Crystal	Symmetry	System	Theory	Remark	Result
C2Ga2Mo3Ti(11-20) surface	P3m1	6.1 Å film	hybrid DFT (HSE06)	-	workfunction 3.8 eV
In10Sn4Bi	I4/m	neutral Bi interstitial, 30-atom cell	DFT-PBEsol	-	displacement d_max of the most displaced host atom 2.806 Å
r-Al2Ti	-	manganese incorporated on the aluminum sublattice (Mn_Al) (next to 8 Al and 4 Ti), 1 in 16	DFT-PBEsol	-	a-axis length 3.921 Å; lattice parameter c 23.99 Å; ⟨dNN⟩ (dopant site, 12-fold coordination) 2.748 Å; atomic volume change ΔΩ/Ω0 -1.193 %
C2Sc2Ta	C2/c	-	hybrid DFT (HSE06)	-	E_f -0.8 eV per atom
Co3NiSi6V2	R3m	-	DFT (r2SCAN)	-	density of electronic states g(E) within roughly 0.4 eV on either side of the Fermi level 0.390 states/eV per atom
B2 cobalt monosilicide	-	titanium incorporated on the cobalt sublattice (Ti_Co), 25% Ti	DFT (r2SCAN)	-	a-axis length 2.840 Å; ⟨dNN⟩ (dopant site, 8-fold coordination) 2.459 Å; atomic volume change ΔΩ/Ω0 8.609 %
Ga2IrLa5(010) surface	Pbam	18.1 Å film	hybrid DFT (HSE06)	doubtful: it includes the strain energy of another functional's geometry	γ_surf 0.8 J/m²
Mn2O6Ti	P-31m	-	MACE-MPA-0 (machine-learned potential)	not the ground state	elastic stiffness c44 111.5 GPa; Poisson's ratio νH in the Hill approximation 0.278; vL (polycrystal) 8.244 km/s; aggregate shear-wave velocity VS 4.570 km/s; Debye temperature from elastic wave velocities 703.6 K
In3Al2N2P3	R3m	-	DFT-PBEsol	-	E_f -0.2 eV per atom
BaSr	I41/amd	-	DFT-PBEsol	-	mean atomic volume 54 A^3/atom
Cd2HgSeTe2	Cmc21	gallium incorporated on the cadmium sublattice (Ga_Cd), 25% Ga	hybrid DFT (HSE06)	-	calculated widest band gap in the vicinity of the Fermi level 0.520 eV; calculated energy gap between occupied and unoccupied states 0.000 eV
In2PoRb2Te	P-1	-	DFT (r2SCAN)	-	E_f -0.8 eV per atom
Cs2PuO2Cl4 (dicesium plutonyl tetrachloride)	C2/m	(001) slab, 11.8 Å film	DFT-PBEsol	-	mean distance to the closest neighbouring atom 2.502 Å; film thickness t from the outermost nuclear positions 8.942 Å; smallest interatomic separation 1.754 Å
Ni4Pd4Pt(110) surface	I4/mmm	11.3 Å film	DFT-PBEsol	-	workfunction 5.1 eV
CoCu4Pt(10-10) surface	P-3m1	6.7 Å film	HSE12s	-	magnetic moment 0.3 μB/atom
Cl4HNa5	C2/m	-	DFT-PBEsol	-	E_f -1.5 eV per atom